First-principles data

Q: What does mBEEF give for C4MoV3 in P4/mmm, tetragonal?
A: The V/N is 9 Å^3/atom.